LuYO3 in P3m1, Ba substituting for Lu, under +1% of biaxial strain in the (0001) plane, 1 in 6 by PET-OMat-S+D3(BJ) (machine-learned potential) => substitution energy 5.20 eV
monoclinic BiSbS3 in No. 8 by PBE+D3(BJ) => formation energy -0.37 eV/atom
rhombohedral Bi in R-3m by DFT-PBE => lattice constant a 4.589 Å, lattice constant c 12.12 Å; vs experiment: a = 4.55, c = 11.86 Å (trigonal)
cubic double perovskite Ba2MgReO6, neutral O vacancy (V_O), calculated in a cell of 30 atoms by WC (remark: doubtful) => density of states within about 0.4 eV of the Fermi level 0.398 states/eV per atom, spin polarisation near the Fermi level 56.68 %
rhombohedral ordered InP0.75As0.25 in No. 160, neutral P vacancy (V_P) (site 1 of 3), calculated in a cell of 32 atoms by DFT-PBE => mean outward shift of the defect site's first shell of neighbours -0.147 Å, largest shift of a host atom 0.575 Å
Co2PdNi in R-3m by MACE-MPA-0 (machine-learned potential) => shear modulus (Hill average) 76.95 GPa, Young's modulus (Hill average) 202.8 GPa, elastic constant C11 325.7 GPa, elastic constant C12 141.9 GPa, elastic constant C13 108.0 GPa, elastic constant C33 305.7 GPa
CsRb3PbCl6 in R-3c by DFT-PBE => volume 36.6 Å³/atom
diamond cubic Si in Fd-3m, (001) surface, 13.7 Å film, hydrogen-capped by DFT-PBE => electron affinity 3.90 eV
monoclinic Ca5ZnO6 in No. 10 by revPBE+D3(BJ) => volume 13.2 Å³/atom
PdAuSn2, (10-10)-oriented slab, approximately 15 Å thick by DFT-PBE => work function 4.23 eV
tetragonal RuPt4(110) in No. 139, film thickness 3.9 Å by DFT-PBE => surface energy 2.04 J/m2
monoclinic ordered Cs0.5Rb0.5InTe2 in No. 5, P-for-Te substitution (P_Te) (site 2 of 2), substituted fraction x = 1/16 by DFT-PBEsol => lattice constant a 8.688 Å, lattice constant b 12.18 Å, lattice constant c 7.042 Å, mean distance from the doped site to its 2 nearest neighbours 2.538 Å, change in volume per atom -1.802 %